Task: estimate the TASK result for a vacant O site near the interface of (001)-oriented monoclinic HfO2 on amorphous SiO2 (3.5 Å into the amorphous SiO2 from interface 2, at a site bonded to 2 Si) (remark: one site in one model; shallow levels aren't counted; includes a wider rearrangement of the stack).
Answer: stable charge q for EF at the VBM of monoclinic HfO2 2 e and defect charge state favoured when the Fermi level sits at the conduction-band minimum of m-HfO2 0.00 e